[r²SCAN+rVV10] trigonal W₂MoSe₃Te₃ in P3m1, P = 2 GPa: change in volume = -4.331 %